Simulation summary

In2Al5As6Sb [Cm, No. 8], Zn_Al defect (site 1 of 5), 1 in every 10 substituted by r2SCAN meta-GGA => substitution energy 1.19 eV
V3W3Mo [P-1], Fe substituting for Mo, 1 in 4 by r2SCAN meta-GGA => substitution energy 0.80 eV
LaZr4Se8 [R-3m, No. 166], Hf_Zr defect (site 2 of 2), 1 in every 16 substituted by PET-OMat-S (machine-learned potential) => substitution energy 0.13 eV
BaSb3 [C2/m, No. 12], Ge_Sb defect (3-fold site), 1 in every 24 substituted by SOGGA => substitution energy 0.29 eV
CsRbTeSe [P3m1], Sb substituting for Te, 1 in 9 by DFT-LDA (remark: doubtful: it includes the strain energy of another functional's geometry) => substitution energy 1.48 eV
LaRhNiAl2 [Cmme], Ir substituting for Rh, 1 in 6 by r2SCAN-L (remark: doubtful: it includes the strain energy of another functional's geometry) => substitution energy -0.07 eV
TaRuCoZn [F-43m, No. 216], Fe_Ru defect, 1 in every 8 substituted by r2SCAN meta-GGA => substitution energy 1.06 eV
LaPtGeSi [P2_1/m, No. 11], Al_Ge defect, 1 in every 8 substituted by AM05 (remark: doubtful: it includes the strain energy of another functional's geometry) => substitution energy 0.35 eV
Bi4As2S3 [P-3m1, No. 164], Te_S defect (3-fold site), 1 in every 12 substituted by DFT-LDA (remark: doubtful: it includes the strain energy of another functional's geometry) => substitution energy 0.35 eV
ordered Hf0.5Zr0.25Ti0.25N [P3m1, No. 156], S_N defect (next to 6 Hf), 1 in every 16 substituted by DFT-LDA (remark: doubtful: it includes the strain energy of another functional's geometry) => substitution energy 3.21 eV
Zr3Nb2MoN6 [P-6m2, No. 187], substitutional vanadium on the Nb site, 1 in every 8 substituted by HSE06 hybrid DFT => substitution energy 0.84 eV
In7P3As4 [R3, No. 146], Ge_As defect (site 2 of 2), 1 in every 8 substituted by HSE06 hybrid DFT (remark: doubtful: it includes the strain energy of another functional's geometry) => substitution energy 1.84 eV
fluorite-type PtSn2, Zn_Pt defect, 1 in every 8 substituted by r2SCAN meta-GGA (remark: doubtful) => substitution energy 2.02 eV
Ga4NPAs2 [I-42m], Pb substituting for Ga, 1 in 16 by r2SCAN+rVV10 => substitution energy 2.18 eV
Zr3TiVGe3 [P-31m, No. 162], As_Ge defect, 1 in every 12 substituted by PET-OMat-S (machine-learned potential) => substitution energy -0.48 eV
γ-TaNO, Na_Ta defect (next to 4 N and 2 O), 1 in every 16 substituted by HSE06 hybrid DFT => substitution energy 7.21 eV
β-TeI [C2/m, No. 12], Sb_Te defect (5-fold site), 1 in every 12 substituted by DFT-LDA (remark: doubtful: it includes the strain energy of another functional's geometry) => substitution energy 0.25 eV
skippenite (Bi2Se2Te), Pt_Bi defect, 1 in every 14 substituted by DFT-LDA (remark: doubtful: it includes the strain energy of another functional's geometry) => substitution energy 0.83 eV
La2PdGe2 [C2/m, No. 12], Ni_Pd defect, 1 in every 6 substituted by r2SCAN meta-GGA => substitution energy 0.89 eV
CuCdGaS3 [Cm, No. 8], P_S defect (next to 2 Cd, 1 Cu and 1 Ga), 1 in every 18 substituted by DFT-LDA (remark: doubtful: it includes the strain energy of another functional's geometry) => substitution energy 1.71 eV
In6GaAs6Sb [Cm, No. 8], Si_As defect (site 2 of 6), 1 in every 18 substituted by r2SCAN meta-GGA (remark: doubtful) => substitution energy 1.59 eV
AgAs2 [P21/c], Cu substituting for Ag, 1 in 8 by DFT (PBEsol) => substitution energy 0.01 eV
Pb5SnS5Se [P3m1, No. 156], Bi_Sn defect, 1 in every 4 substituted by HSE06 hybrid DFT (remark: doubtful: it includes the strain energy of another functional's geometry) => substitution energy 0.74 eV
La2ScIr4Sb3 [C222, No. 21], Ag_Ir defect (site 1 of 3), 1 in every 12 substituted by optB86b-vdW (remark: doubtful: it includes the strain energy of another functional's geometry) => substitution energy 0.64 eV
LaSc5Al4 [P4/mmm, No. 123], Y_La defect, 1 in every 4 substituted by HSE06 hybrid DFT => substitution energy 0.03 eV
Ba2AuO2Cl [R-3m, No. 166], Br_Cl defect, 1 in every 7 substituted by BEEF-vdW (remark: doubtful: it includes the strain energy of another functional's geometry) => substitution energy 0.42 eV
TaV2SnS8 [P2/m], Al substituting for V (site 2 of 2), 1 in 4 by rVV10 => substitution energy -0.03 eV
tetragonal YOCl [P4/nmm, No. 129], F_O defect, 1 in every 8 substituted by DFT (PBEsol) => substitution energy 1.99 eV
BaIn2Sb [P4mm], Ge substituting for In, 1 in 16 by HSE06 hybrid DFT => substitution energy 0.83 eV
CdB2GeO6 [R-3, No. 148], Si_B defect, 1 in every 8 substituted by HSE06 hybrid DFT (remark: doubtful: it includes the strain energy of another functional's geometry) => substitution energy 2.63 eV
Y3Ag3Al8 [C2/m], Ge substituting for Al (5-fold site), 1 in 16 by HSE06 hybrid DFT => substitution energy 0.23 eV
CuZn2GaTe4 [I-42m, No. 121], As_Te defect, 1 in every 20 substituted by HSE06 hybrid DFT (remark: doubtful) => substitution energy 1.27 eV